Calculated properties

1. intermetallic Ni3Pt4In (Pmmm, no. 47): DFT-PBEsol net spin moment 0.3 μ_B/atom